First-principles data

## hexagonal WSi2 [P6222], Sn substituting for Si, 16.7% Sn
r²SCAN results
theoretical energy of the lowest unoccupied state relative to the highest occupied state: 0.000 eV

## In4Ga3As3Sb4 [P1]
r²SCAN results
theoretical energy of the lowest unoccupied state relative to the highest occupied state: 0.026 eV

## Ga8PAs4Sb3 [R3m], neutral P-on-Sb antisite (site 1 of 3), 48-atom cell
HSE results
theoretical energy of the lowest unoccupied state relative to the highest occupied state: 0.088 eV

## molybdenum ditelluride, Al_Mo defect in a sheet, 1 in 12
GGA-PBEsol results
theoretical energy of the lowest unoccupied state relative to the highest occupied state: 0.000 eV

## MoSTe [P3m1], P_S defect (site 1 of 3), 1 in 12
MS-B86bl results
theoretical energy of the lowest unoccupied state relative to the highest occupied state: 0.000 eV

## Ga7P2Sb5 [Cm], Sb_P[0] defect (site 1 of 2), 42-atom cell
GGA-PBEsol results
theoretical energy of the lowest unoccupied state relative to the highest occupied state: 0.000 eV

## ferroelectric lithium niobate [R3c], Cr_Nb defect, 1 in 8
HSE results
theoretical energy of the lowest unoccupied state relative to the highest occupied state: 2.226 eV
net magnetic moment of the simulation cell (spin only): 1 μ_B
largest on-site spin moment: 1.047 μ_B

## SnGe7SeTe7 [P1], In substituting for Ge (site 4 of 7), 1 in 14
GGA-PBEsol results
theoretical energy of the lowest unoccupied state relative to the highest occupied state: 0.000 eV

## ordered Sr0.5Ca0.5Al2O4 [Imm2], N_O defect (site 1 of 3), 1 in 24
DD-r2SCANH results
theoretical energy of the lowest unoccupied state relative to the highest occupied state: 5.450 eV
net magnetic moment of the simulation cell (spin only): 1 μ_B
largest on-site spin moment: 0.663 μ_B

## CrIn2SbO8 [Cmmm], F_O defect (next to 1 Cr), 1 in 16
HSE results
theoretical energy of the lowest unoccupied state relative to the highest occupied state: 1.719 eV
net magnetic moment of the simulation cell (spin only): 3 μ_B
largest on-site spin moment: 1.739 μ_B

## Ba2GeBi2 [C2/m]
r²SCAN results
theoretical energy of the lowest unoccupied state relative to the highest occupied state: 0.000 eV

## FeAl2 [Fddd]
HISS results
theoretical energy of the lowest unoccupied state relative to the highest occupied state: 0.781 eV